An O atom (neighbours Ga at 1.91 Å (which has 5 O), Zn at 1.99 Å (4 O), In at 2.01 Å (5 O)) in InGaZnO4 (amorphous) (quenched sample no. 2, free of defects, convolved with a 1 eV broadening function, energies calibrated on the observed peak of ZnO) was studied in r²SCAN with half a core hole (remark: not checked against measurements; a learned potential made the glass), where its peak cross-section of the O K-edge absorption (1st of 2 peaks) equals 1.25 Mb and its peak cross-section of the O K-edge absorption (2nd of 2 peaks) equals 0.54 Mb.
Within RPBE-D3//r²SCAN+rVV10, Zr(NMe2)4 adsorbed on α-quartz SiO2(0001) with 9.7 geminal silanols per nm² (coverage 0.70 per nm², reacted: ZrC8H25N4 (with H from the surface, on O)) (remark: the same calculation in r2SCAN+rVV10 missed its lab check; other products may be lower) is found to have a reactive adsorption energy from the gas (negative if exothermic) of -1.91 eV.